compound; symmetry; theory; mean first-shell distance ⟨R⟩ for the Rh site [Å]
AsFe₃P₂Rh₃; Pm; DFT-PBE; 2.707